We ran r2SCAN on Sr2MgGa7 (P-4m2) and found that its volume per atom is 21.4 Å3/atom.